ordered Ga<sub>0.5</sub>Al<sub>0.5</sub>As (P3m1) by MS2 (remark: doubtful: it includes the strain energy of another functional's geometry) -> ΔE (vs. Pmc21 phase) -1.54 meV per atom
ordered Cd<sub>0.5</sub>Zn<sub>0.5</sub>O (R-3m) by PBE -> ΔE (vs. Pmc21 phase) 94.32 meV per atom